First-principles data

PBE run on LuBi2O4Cl in P4/mmm, (001) in-plane biaxial strain of -1% finished: energy difference ΔE with respect to the unstrained lattice = 2.833 meV per atom, mean in-plane stress σ∥ (positive = tensile) = -2.505 GPa